Compound & Symmetry & Functional & Remark & Formation energy [eV per atom] \\
\hline
Ni$_3$Pt$_4$Fe & I4/mmm, tetragonal & PET-OMat-S (machine-learned potential) & - & -0.16 \\
V$_3$Ta$_3$SiGe$_2$ & P$\bar{6}$2m, hexagonal & BLYP & doubtful: it includes the strain energy of another functional's geometry & -0.21 \\
Sb4AsPTeS3 & Cm & r2SCAN+D3(BJ) & - & -0.18 \\
MoPt3Pd3 & P63/m & vdW-DF-cx & doubtful: it includes the strain energy of another functional's geometry & -0.20 \\
BaSrCa4P4 & C2/m & r²SCAN & - & -1.34 \\
TaCa$_2$Na$_3$O$_6$ & Fddd, orthorhombic & GGA-PBEsol & - & -2.59 \\
Pt$_2$TaSe$_4$STe & Cm, monoclinic & HSE06+D3(BJ) & doubtful: it includes the strain energy of another functional's geometry & -0.49 \\
ordered Sr$_{0.5}$Ca$_{0.5}$GeN & P2$_1$/m, monoclinic & r²SCAN & - & -0.74 \\
Hf$_2$Se$_3$ & C2/c, monoclinic & LDA & doubtful: it includes the strain energy of another functional's geometry & -1.27 \\
BaSeS & Cc, monoclinic & GGA-PBEsol & - & -1.43 \\
B4AlSb3As2 & Imm2 & PET-MAD-S 1.6 (machine-learned potential) & - & 0.23 \\
ordered Cd$_{0.4}$Zn$_{0.6}$S$_{0.2}$Te$_{0.8}$ & R3m, rhombohedral & HSE & - & -0.60 \\